- bixbyite indium(III) oxide (Ia3̄, No. 206), Nᵢ, charge +1, spin 1, about C1 symmetry: PBEsol on HSE06 geometries net spin on all the In atoms 0.09 electrons, net spin on all the N atoms 1.02 electrons, net spin on all the O atoms 0.89 electrons
- zinc-blende InP (F-43m), vacancy of In next to a vacancy of P, charge +1, spin 1/2, about Cs symmetry: PBEsol on HSE06 geometries net spin on all the In atoms 0.07 electrons, net spin on all the P atoms 0.93 electrons